DFT results

formula; symmetry; measured; theory; bulk modulus [GPa]
BaPdCuIn; R3m; -; r2SCAN; 51
Hf3Cu2Au; P4mm; -; r2SCAN; 139
Rh2In2Ga; Immm; -; r2SCAN; 135
La7PBr12; R-3; -; r²SCAN+rVV10; 21
vanadia; C2/m; V2O5 (Pmmn): bulk modulus 50 GPa; r2SCAN; 64
Ba2YTiO6; Fm-3m; -; r2SCAN; 139
Ta2GaN; P63/mmc; -; r2SCAN; 234
potassium cyanide; Cc; KCN (cubic, Fm-3m): bulk modulus 14.3 GPa (single crystal, 298 K, derived from single-crystal elastic constants); r2SCAN; 16
SrSn2Br6·5H2O; C2/c; -; r²SCAN+rVV10; 19
BiCuO2; P63/mmc; -; r2SCAN; 109
LaPd8; I4/mmm; -; r2SCAN; 145
K2NaGaP2; Ibam; -; r²SCAN+rVV10; 29
Sr2YZn6; P6/mmm; -; r2SCAN; 48
BaLa2ZnS5; I4/mcm; -; r2SCAN; 63
Ba2Pd2Sn; C2/c; -; r2SCAN; 48
TiNb2Pt; Ama2; -; r2SCAN; 205
LaPd4Pt2; I4/mmm; -; r2SCAN; 163
Ba2NiRhZn6; R-3m; -; r2SCAN; 58
Y4As2PSe; P2/m; -; r2SCAN; 85
BaIr6Al12; R-3m; -; r2SCAN; 124
LaAgZn; C2/m; -; r2SCAN; 58
SrSn2Sb2; R-3m; -; r²SCAN+rVV10; 41
SrCl2·6H2O; P321; -; r²SCAN+rVV10; 25
Ta5NbMo4; P4/mmm; -; r2SCAN; 225
C22H18CuEr2N2O18; P-1; -; r²SCAN+rVV10; 22
Ba2GeTe5; Cm; -; r²SCAN+rVV10; 25
C8H13N3O5; P21; -; r²SCAN+rVV10; 12
Sr3GaAlGe2; Imm2; -; r2SCAN; 45
ScPt6Cu; P4/mmm; -; r2SCAN; 229
Y2IrPd; Fm-3m; -; r2SCAN; 118
LiGdO2; Pnma; -; r2SCAN; 119
LiTlCrO4; P63; -; r2SCAN; 32